## CaF₄Hf₂O₄Zn (Cm)
PBE results
remark: doubtful
hole mass (harmonic mean over directions): 3.624 m_e

## CoNi3H4 (Pm-3m)
PBEsol results
density: 8.032 g/cm³
mean distance to the nearest neighbour: 1.835 Å
lattice constant a: 3.670 Å
mean distance from Ni to its 6 nearest neighbours: 1.835 Å
mean distance from Co to its 6 nearest neighbours: 1.835 Å

## ordered Sn₀.₁₂₅Si₀.₈₇₅ (Pm), neutral V_{Si} (site 5 of 14), Sn-rich environment, 32 atoms per supercell
r2SCAN results
remark: doubtful: it includes the strain energy of another functional's geometry
defect formation energy: 2.52 eV

## ordered CdS₀.₅Se₀.₅ (R-3m)
PBE results
lattice constant a: 3.963 Å
lattice constant c: 19.45 Å

## (11-20) ordered In₀.₂Ga₀.₈Sb surface (R3m), 4.5 Å thick film
PBEsol results
electron affinity: 3.73 eV

## C₆Si₅Sn (Pm)
GFN1-xTB (tight binding) results
calculated band gap: 1.69 eV

## (110) CsCl-type AlFe surface, 6.0 Å thick film
MEAM (force field) results
surface energy: 1.66 J/m2

## CrB-type NbB (Cmcm), (001) surface, 7.9 Å film
PBEsol results
work function: 3.51 eV
experiment: NbB (Cmcm): work function = 3.58 eV (extrapolated to 0 K from linear high-temperature dependence)

## brucite-type H₂MnO₂, two-dimensional (2D) nanosheet, 1L nanosheet
rev-vdW-DF2 results
remark: not the ground state
cleavage energy: 0.48 J/m2

## ScAgSn (P31m), neutral Sc-on-Sn antisite (next to 6 Ag and 3 Sc), 27-atom cell, from the pure elements
r2SCAN results
defect formation energy: 2.15 eV

## BN (Fmm2), neutral V_{N}, 24 atoms per supercell
LDA results
remark: doubtful
net spin moment of the cell: 0.435 μB
largest spin moment on one atom: 0.017 μB

## AlAs (Imm2), Sn_{Al}, -1.5% (110) epitaxial strain, dopant fraction 1/16
PBEsol results
remark: doubtful
net spin moment of the cell: 0.401 μB
largest spin moment on one atom: 0.045 μB

## GeSeSnTe (R3m)
PBEsol results
lowest optical phonon at the zone centre (negative if imaginary): 69.46 cm⁻¹

## (0001) Na3As-type Na₃Sb surface, 14.2 Å thick film
HSE06 results
ionization energy: 3.16 eV
experiment: Na3Sb (P63/mmc): ionisation energy = 3.1 eV (film, photoelectric threshold energy, photoemission threshold)

## C₅Ge₃Si₈ (P-4), As_{Ge} (site 1 of 2), 1 of 6 replaced
LDA results
calculated gap between filled and empty levels: 0.000 eV

## O₄Pt₄S₃Se (P3m1)
rVV10 results
volume: 15.1 Å³/atom